Calculated properties

Q: What does PET-MAD-S 1.6+D3(BJ) (machine-learned potential) give for Al₃AsSb₂ (P3m1, No. 156) (ε_biax = -3% in the (11-20) plane)?
A: The cell volume per atom is 25.8 A^3/atom.

Task: estimate the SCAN result for TaS (P6₃/mmc, No. 194).
Answer: formation energy -0.71 eV/atom

Q: What does WC give for a sheet of ZrS₂ (uniaxial strain ε_xx = +1.5%, x ∥ shortest lattice vector)?
A: The ionization potential (IP) is 6.30 eV.

Q: What does GGA-PBEsol give for TaNb2N3 (C2/m) (at 15 GPa)?
A: The N(E) within ~0.4 eV of E_F is 0.396 states/eV per atom.

Task: estimate the GW (G0W0@PBE) result for Ga₃PAs₂ (I-4m2, No. 119).
Answer: calculated energy gap 1.37 eV

Task: estimate the LDA result for α-PbO (ε_biax = -1.5% in the (001) plane).
Answer: lowest optical phonon frequency at Γ (imaginary shown as negative) 91.56 cm^-1

Task: estimate the GGA-PBEsol result for RuCoNiSi6 (P3m1).
Answer: cell parameter a 3.802 angstrom, c-axis lattice parameter 9.597 angstrom, theoretical density 5.351 g cm⁻³ and mean nearest-neighbour (NN) spacing 2.311 angstrom

Q: What does LDA give for Mn₂As (P4/nmm, No. 129)?
A: The magnetic moment per atom is 1.55 μB per atom.